Computed values

DFT (PBE) predicts that RuCo<sub>7</sub> [No. 35] (remark: doubtful) has a magnetic moment per atom of 1.41 Bohr magnetons per atom.
PET-OMat-S (machine-learned potential) gives MgGa2Se4 [I-42m] a formation energy from the elements of -0.77 eV atom⁻¹.
GFN1-xTB (tight binding) gives W<sub>2</sub>Ti<sub>2</sub>S<sub>7</sub>Se [No. 6] a density of states within about 0.4 eV of the Fermi energy of 0.633 states/eV per atom.
DFT (PBEsol) gives rock-salt ScN [Fm-3m] (+2.4% uniaxial strain along [110]) a density of states within about 0.2 eV of the Fermi energy of 0.029 states/eV per atom, an energy relative to the unstrained structure of 7.422 meV per atom and an applied uniaxial stress (σ > 0 for tension) of 9.008 GPa.
MACE-MPA-0 (machine-learned potential) predicts that ScIn<sub>2</sub>AlO<sub>6</sub> [No. 146] (+1% axial strain in the [0001] direction) has a volume per atom of 11.7 Å^3/atom.
DFT (PBE) gives La<sub>2</sub>MoN<sub>2</sub>O<sub>2</sub> [No. 187] (at 10 gigapascals) a volume per atom of 14.5 Å^3/atom.
HSE06@PBE gives cubic SrZrO<sub>3</sub> [No. 221] a calculated energy gap of 5.23 eV.
rVV10 gives PbZrO<sub>3</sub> [No. 99] (+3.6% equibiaxial strain in (100)) an energy relative to the unstrained structure of 23.17 meV per atom and an average in-plane normal stress (+ tensile, − compressive) of 6.250 GPa.
PET-OMat-S (machine-learned potential) gives Pb3SeTe2 [P-6m2] an elastic modulus C<sub>44</sub> of 21.00 GPa.
DFT (LDA) gives SnO [Cmc21] (at 6 GPa) (remark: doubtful) an electron band mass of 0.19 mₑ.
DFT (r2SCAN) gives a sheet of MoReSe<sub>4</sub> (in-plane ε<sub>xx</sub> = ε<sub>yy</sub> = -1.5%) a density of states within about 0.2 eV of the Fermi energy of 0.372 states/eV per atom.
DFT (PBEsol) gives CrMoC [No. 119] a volumetric mass density of 8.101 g/cc, an average distance from each atom to its closest neighbor of 1.968 Å, a unit-cell parameter a of 4.123 Å, a c of 7.717 Å and a Cr-site bond length averaged over the 3 nearest neighbours of 2.018 Å.